Computed values

DFT (r2SCAN) gives ThSc2 in R-3m a modulus of rigidity of 37 GPa and a Young's modulus E of 90 GPa.
r2SCAN+rVV10 gives La2SnO in P4/nmm, no. 129 a modulus of rigidity of 32 GPa and a Young's modulus E of 84 GPa.
DFT (r2SCAN) gives La2MgAl7 in P-4m2, no. 115 a modulus of rigidity of 33 GPa and a Young's modulus E of 86 GPa.
DFT-PBEsol predicts that Ti7VN8 in Fm-3m, no. 225 has a modulus of rigidity of 201 GPa and a Young's modulus E of 495 GPa.
DFT (r2SCAN) gives YAuPb in F-43m a modulus of rigidity of 39 GPa and a Young's modulus E of 101 GPa.
DFT (r2SCAN) predicts that Hf2VFeAl2 in Cmcm, no. 63 has a modulus of rigidity of 81 GPa and a Young's modulus E of 200 GPa.
DFT (r2SCAN) predicts that La3Pd4Ge4 in Immm, no. 71 has a modulus of rigidity of 32 GPa and a Young's modulus E of 86 GPa.
r2SCAN+rVV10 gives V5Ge3 in I4/mcm, no. 140 a modulus of rigidity of 117 GPa and a Young's modulus E of 277 GPa.
r2SCAN+U gives InVO2 in C2/m a modulus of rigidity of 65 GPa and a Young's modulus E of 169 GPa.
r2SCAN+rVV10 predicts that Sc4SnS2 in Cmcm, no. 63 has a modulus of rigidity of 46 GPa and a Young's modulus E of 119 GPa.
DFT (r2SCAN) predicts that BaHf4N6 in C2/m has a modulus of rigidity of 79 GPa and a Young's modulus E of 202 GPa.
DFT (r2SCAN) predicts that Sr24Hf3MoO32 in P4/mmm, no. 123 has a modulus of rigidity of 58 GPa and a Young's modulus E of 145 GPa.
DFT-PBEsol predicts that HfZr5N5 in C2/m has a modulus of rigidity of 129 GPa and a Young's modulus E of 327 GPa.
DFT (r2SCAN) gives CaAuIn in Pnma, no. 62 a modulus of rigidity of 24 GPa and a Young's modulus E of 64 GPa.
DFT (r2SCAN) gives Hf2Ir6H in Fm-3m a modulus of rigidity of 179 GPa and a Young's modulus E of 447 GPa.
DFT (r2SCAN) predicts that ScB4 in P4/mbm, no. 127 has a modulus of rigidity of 106 GPa and a Young's modulus E of 266 GPa.
r2SCAN+U gives Mg7CoMo16O32 in I-42m a modulus of rigidity of 43 GPa and a Young's modulus E of 118 GPa.
r2SCAN+rVV10 predicts that In2BiSe in R-3m, no. 166 has a modulus of rigidity of 19 GPa and a Young's modulus E of 52 GPa.
DFT (r2SCAN) predicts that Na3VSe4 in I-43m, no. 217 has a modulus of rigidity of 3.4 GPa and a Young's modulus E of 9.7 GPa.
DFT (r2SCAN) predicts that MgAl2GeN4 in Pmn21 has a modulus of rigidity of 111 GPa and a Young's modulus E of 278 GPa.
r2SCAN+rVV10 predicts that GeAs2Te4 in R3m, no. 160 has a modulus of rigidity of 24 GPa and a Young's modulus E of 59 GPa.
r2SCAN+rVV10 gives Sc2Au2Tl in P4/mbm, no. 127 a modulus of rigidity of 44 GPa and a Young's modulus E of 116 GPa.
DFT (r2SCAN) gives Ca2AsI in R-3m, no. 166 a modulus of rigidity of 22 GPa and a Young's modulus E of 53 GPa.
DFT (r2SCAN) predicts that Rb2CO3 in P21/c has a modulus of rigidity of 11 GPa and a Young's modulus E of 28 GPa.